First-principles data

According to DFT-HSE06, Ag2CdO4Si in I-42m, tetragonal (same cell size and shape as Ag2ZnSiO4) has a computed band gap of 1.81 eV.
According to rev-vdW-DF2, Br4NbOTl in C2, monoclinic (under an applied pressure of 1 GPa) has a computed smallest direct gap of 1.205 eV.
According to DFT-PBEsol, Ag2AsCuTe4 in I-4, tetragonal ((110) plane strained biaxially by +2%) has a lowest optical phonon at the zone centre (negative if imaginary) of 30.50 cm⁻¹.
At the DFT-HSE06 level, V4Si3Ge in R3 shows a formation energy of -0.46 eV/atom.
At the DFT-PBEsol level, Al2GeN4Zn in I-42m, tetragonal shows a computed band gap of 2.81 eV.
At the PET-OMAD-S (machine-learned potential) level, AuGaSe2 in P4_2/m, tetragonal (remark: without LO-TO splitting) shows a highest zone-center phonon of 273 cm-1.
According to HISS, Ba8ZnCd3 in C2/m has a density of states within about 0.4 eV of the Fermi level of 0.874 states/eV per atom and an energy of mixing from Ba2Zn and Ba2Cd in the I4/mmm structure of 2.252 meV/atom.
At the DFT-PBEsol level, GePtSiTi in Pmn2_1, orthorhombic shows a formation energy of -0.61 eV/atom.